formula  space group  system  theory  remark  result
Zn2Hg2SeTe3  P3m1  -  Stillinger-Weber (force field)  -  bulk elastic modulus 49 GPa
Li10SiP2Se12  P42mc  +1% uniaxial strain along [100]  r²SCAN+D3(BJ)  -  volume 21.7 Å^3/atom
Ni4 Rh1  #139  -  SevenNet-l3i5 (machine-learned potential)  -  arithmetic mean of the Voigt and Reuss shear moduli 70.74 GPa; Young's modulus (Voigt–Reuss–Hill average) 190.4 GPa; elastic stiffness coefficient c11 325.7 GPa; elastic stiffness coefficient c12 105.6 GPa; elastic stiffness coefficient c13 187.9 GPa; elastic stiffness coefficient c33 240.5 GPa
Ir7 Mo1  #187  -  vdW-DF-C09  -  DOS within ~0.2 eV of EF 0.963 states/eV per atom
Al2 In1 N4 Sc1  #123  -  DFT-HSE06  -  theoretical smallest direct gap 3.286 eV
TaCu2Al5  I4/mmm  -  r²SCAN+rVV10  -  ΔEf -0.21 eV/atom
Hf2 Te6 Ti1  #12  +2% biaxial strain in the (100) plane  r²SCAN+D3(BJ)  -  DOS within ~0.2 eV of EF 0.255 states/eV per atom; E_strain 3.018 meV per atom; mean in-plane stress σ∥ (positive = tensile) 0.778 GPa
Hf4 Se3 Te1  #5  +0.8% biaxial strain in the (010) plane  SCAN+rVV10  -  E_strain 1.895 meV per atom; mean in-plane stress σ∥ (positive = tensile) 1.866 GPa
Al1 Mo1 Nb2  #131  -  LAK  doubtful: it includes the strain energy of another functional's geometry  ΔEf -0.18 eV/atom
Ga7AlSe5S3  P3m1  +4.5% shear strain between [1-100] and [11-20]  rev-vdW-DF2  doubtful  CBM effective mass 0.41 m_0
Br2 Sn1  #62  -3% uniaxial strain along [001]  rSCAN  doubtful  reciprocal of the direction-averaged inverse hole effective mass 0.807 m_0
BaIn6Sn2  P4/mmm  -  optPBE-vdW  -  ΔEf -0.17 eV/atom
Ag3 F6 Rb1  #65  on the lattice of KAg3F6  DFT (LDA)  -  theoretical energy band gap 0.00 eV
Hf1 Mo2 O10 Ti1  #2  -  DFT-r2SCAN  -  a 5.604 Å; lattice parameter b 5.766 Å; c-axis lattice parameter 7.533 Å; ρ_calc 4.497 g/cm³; nearest-neighbor distance averaged over all atoms 1.794 Å; min. Hf–1NN distance 2.002 Å
Sc2Ti2O7  Fd-3m  at 16 GPa  DFT-PBEsol  -  volume 9.9 Å^3/atom
Ga1 Nb6 Pd1  #148  -  DFT-PBEsol  -  DOS within ~0.4 eV of EF 1.196 states/eV per atom
Ca1 O6 Sn1 Te1  #149  +2% uniaxial strain along [1-100]  DFT-HSE06  -  theoretical smallest direct gap 4.799 eV; reciprocal of the direction-averaged inverse hole effective mass 3.691 m_0; E_strain 2.943 meV per atom; longitudinal stress in uniaxial tension (+) or compression (−) 3.763 GPa
PPbF7  P-1  -  r²SCAN+rVV10  -  theoretical energy band gap 6.23 eV
Mn4 Se2 Te3 Zn1  #119  -  MACE-MPA-0 (machine-learned potential)  -  bulk elastic modulus 42 GPa
Cd2 Mg1 O5 Zn2  #20  -  TPSS  doubtful: it includes the strain energy of another functional's geometry  ΔEf -1.49 eV/atom
Pt2 Se6 Sn1  #12  -  r²SCAN+rVV10  -  CBM effective mass 0.42 m_0
In4 S2 Se3 Te1  #6  at 4.5 GPa  r²SCAN+D3(BJ)  -  median optical excitation energy 4.301 eV
Au1 Cu1 Pd4 Sn4  #6  +1.2% uniaxial strain along [010]  DFT-HSE06  -  DOS within ~0.2 eV of EF 0.260 states/eV per atom; E_strain 0.883 meV per atom; longitudinal stress in uniaxial tension (+) or compression (−) 1.279 GPa
Ge2 Os2 Pu1  #139  -  DFT-r2SCAN  -  volume 18.0 Å^3/atom